Computed values

Hg5O4Cl2 (P-1, No. 2) by r²SCAN+D4 → formation energy per atom -0.5 eV/atom